{"formula": "CoSi2", "sg": "Fm-3m", "case": "interstitial H, most stable site, H next to 1 Co", "xc": "r²SCAN", "shortest hydrogen-cobalt distance [Å]": 1.46, "shortest distance from H to any Co site of the undistorted host lattice [Å]": 1.57}
{"formula": "Co", "sg": "Fm-3m", "case": "Mn-H pair (Mn on Co's site and interstitial H), 108-site supercell, 3.95 Å apart, sharing 1 host neighbour, H beside 6 Co", "xc": "r²SCAN", "shortest hydrogen-cobalt distance [Å]": 1.78}